compound; symmetry; functional; formation enthalpy [eV per atom]; experiment
KCaPuBr₆; P-31c; r2SCAN+rVV10; -2.06; -
Tl₃Cr₂UTe₆; C2/m; r2SCAN+rVV10; -0.54; -
SrRhF₆; P-1; r2SCAN; -2.72; -
HfMn₂B₂; I4/mmm; r2SCAN; -0.54; -
Fe₄Ti₂O₉; Cc; r2SCAN+U; -2.27; -
K₄HgF₆; R-3c; r2SCAN; -2.59; -
La₂Ir₂In; P4/mbm; r2SCAN; -0.71; -
PtIr5S8; F-43m; r2SCAN; -0.38; -
La2Mg15Ag2; R-3m; r2SCAN; -0.08; -
Sr₂AgAu₃Sb₄; P-4m2; r2SCAN+rVV10; -0.56; -
germanium monosulfide; I4/m; r2SCAN+rVV10; -0.18; GeS (orthorhombic, Pnma): formation enthalpy = -69 kJ/mol, or -0.358 eV/atom
LuAgTe2; P-421m; r2SCAN+rVV10; -0.99; -
Y₃Zn₄Ge₄; Immm; r2SCAN; -0.60; -
Ba₂Au₄ZnIn₃; P-4m2; r2SCAN; -0.60; -
Rh₆PdPt₂; P4₂/mnm; r2SCAN; 0.01; -
ScPtZn₃; Pm-3m; r2SCAN; -0.62; -
Sr₆CuGa; Amm2; r2SCAN; -0.07; -
MnCoZn2; I4/mmm; r2SCAN; -0.12; -
La2CuAu3Ga4; P-4m2; r2SCAN; -0.69; -
Ir₃Te₂Se₆; R-3; r2SCAN; -0.30; -
Y5Ga2Bi2; Cmce; r2SCAN+rVV10; -0.91; -
Sc₁₁Mg₉Co₄; Cmmm; r2SCAN; -0.10; -
C₁₁H₁₀N₂O₂S₂; P-1; r2SCAN+rVV10; -0.08; -
LiNiRhO₄; Imma; r2SCAN+U; -1.30; -